DFT results

According to r2SCAN+rVV10, the removal of one surface atom as InF(g) on initially clean InP(110) with 6.1 adsorbed HF molecules per nm² (A = 1.47 nm² per surface cell) (remark: not checked against measurements; an upper bound) has a lowest-energy removal cost among the sites examined, any ligands taken off the surface of 3.45 eV.
According to RPBE on rescaled r2SCAN geometries, a substrate-free layer, 1.81 nm thick, parallel to the (110) plane of tetragonal MoSi2 in I4/mmm, No. 139 (8 monolayers) has a DOS at E_F of 0.361 states/(eV atom).
At the r2SCAN+rVV10 level, the etch step *GeF2 + HF(g) → *GeF2-F + H (on 1 O) (HF splitting its H-F bond) on fluorinated rutile GeO2(110), with 5.6 terminal F and 5.6 bridging F per nm² (at a site with one Ge that starts bonded to O at 1.84, O at 1.84, O at 1.86, O at 1.86, F at 1.92 and F at 1.92 Å, 1.07 nm² cell) (remark: other bonds change too; sensitive to the slab's thickness) shows a zero-point contribution to the activation barrier measured from the adsorbed reactant of -0.04 eV and a ΔZPE (separated reactants → TS) of 0.02 eV.
At the PBEsol + Landauer transport level, fluorine at the symmetric [-111] tilt boundary Σ7 (321) of bcc molybdenum (interstitial dopant, areal concentration 2.69×10¹⁸ m⁻²) (remark: the same calculation in r2SCAN missed its lab check on pure metals' clean boundaries; may not be converged) shows a Δγ_GB (specific resistance change from the clean GB) of 0.214 fΩ m², an area-normalized resistance of 0.952 fΩ m², a mean electron reflectivity of 54.0 % and an area-normalized Landauer conductance of 0.5668 ×10¹⁵ S/m².
At the DD-PBE0 on HSE06 geometries level, the oxygen-platinum pair (O_i–Pt_Si) in diamond cubic Si (charge -1, spin 1/2, about Cs symmetry, nucleus: Pt with 4 Si at 2.29 to 2.34 Å, part of the defect and with the most spin) (remark: sensitive to the k-mesh) shows a net spin within the atom's Voronoi cell of 0.196 electrons.
At the r2SCAN+rVV10 level, a 5-atom In cluster on bare TiN(100) (lowest form found, unreacted with the surface) (remark: this method missed its lab check; a larger cell may hold a lower, longer shape) shows a binding energy per atom relative to isolated adatoms (positive = bound) of 0.59 eV, an E_(N−1) + E_1 − E_N (adsorbed clusters and isolated adatom) of 0.44 eV, an E_b = (E_slab + n E_atom − E_cluster/slab)/n of 2.51 eV and an energy required to break up into separate 3- and 2-atom clusters on the surface of 0.67 eV.
At the RPBE on r2SCAN geometries level, Ti-site Mo in amorphous TiN (site-averaged) (remark: not checked against measurements; a learned potential made the glass; the electronic state varies in some hops; sites were chosen for an easy hop of the host's atom) shows a vacancy exchange barrier with a neighboring Ti vacancy of 1.73 eV and an activation energy of the vacancy hop relative to that of Ti itself (difference in barriers minus vacancy binding) of 0.48 eV.
According to r2SCAN, N on O's site next to a vacancy of O in monoclinic ZrO2 in P21/c (in its lowest form at each charge) (remark: not checked against measurements) has a trace of the relaxation volume tensor for q = -1, E_F at the VBM of 2.0 Å³, a relaxation volume in charge state -1 with the Fermi level at the conduction band minimum of 1.9 Å³, a biaxial strain coefficient of the formation energy ((001) plane, tensile strain positive) in charge state -1, Fermi energy at the valence-band maximum of -59 meV/% and a strain coefficient of the formation energy for uniaxial stress along [100], tension positive, charge state q = -1, E_F = VBM of -57 meV/%.
At the r2SCAN level, the 13 O atoms (those within 4 Å of the defect) at an O vacancy holding one H (charge +1; as H on metal; the missing O was bonded to 2 In and 1 Ga; nearest metals In at 2.0 Å, Ga at 2.0 Å, In at 2.1 Å, Ga at 3.0 Å and In at 3.5 Å) in amorphous InGaZnO4 of low density (5.24 g/cm³) (remark: not checked against measurements; a learned potential made the glass; without the cell's charged background, about 0.2 eV higher per unit of positive charge) shows a mean O 1s binding energy shift in the initial-state approximation, relative to the same atoms without the defect of 0.05 eV.
According to PBEsol, Zn-Hf codoped zincblende AlN with 12.5% and 12.5% of the cations replaced, respectively (0 GPa, Al36Zn6Hf6N48 quasirandom supercell, single configuration) (remark: not checked against measurements) has a relative energy with respect to the wurtzite phase of 24.0 meV per formula unit.
At the r2SCAN+rVV10 + SOC level, Pt_Mo + H adatom pair in a suspended 2H-MoS2 monolayer (remark: such values missed their lab check) shows a charge-state transition level (0/-) referenced to the VBM of 1.30 eV, a charge-state transition level (0/-) under the CBM of 0.42 eV and a charge-state transition energy E(0/-1) on the absolute vacuum scale of -4.82 eV.
At the HSE06 level, near-interfacial V_O in an amorphous HfO2/InGa3Zn2O8 bilayer, both layers amorphous (site in the amorphous InGa3Zn2O8 film, 1.7 Å off interface 2, bonds to 2 gallium, 1 indium and 1 zinc) (remark: one site in one model) shows a total spin magnetic moment (q = +2) of 0.00 Bohr magnetons and a shortest Ga-In distance across the vacancy in charge state +2 of 3.23 Å.
At the rev-vdW-DF2 level, the band of the O-H stretch of hydrogen-bonded OH bonded to Si (the higher in wavenumber of 2 such; one mode per cell) at the reacting site after the step O-H* + Mo(NtBu)2(NMe2)2 → O-Mo(NtBu)2(NMe2)* + HNMe2 on hydroxylated (101) face of α-cristobalite SiO2 with 4.9 OH nm⁻² present as single silanols (A_cell = 1.6 nm²) (remark: such values missed their lab check in r2SCAN+rVV10; the product may have lower forms) shows a harm. freq. of 3435 1/cm.
At the r2SCAN-D4//PBE0-D3(BJ) level, the gas-phase reaction La(NMe2)3 → La(NMe2)2 + NMe2 (remark: not checked against measurements) shows a bond dissociation energy at 298 K (as an enthalpy) of 308.7 kJ mol⁻¹.
At the ωB97M-V//ωB97X-D3(BJ) level, the SiCl3⁻ + SiCl2 fragmentation channel of gas-phase Si(SiCl3)Cl2⁻ (remark: not checked against measurements) shows a ΔE_diss(0 K) of 1.61 eV.
According to ωB97M-V//ωB97X-D3(BJ), the gas-phase dissociation HfCl(OH)2⁺ → HfCl(OH) + OH⁺ (remark: not checked against measurements; the spin-orbit correction may lower a closed shell slightly too much) has a ΔE_diss(0 K) of 11.56 eV.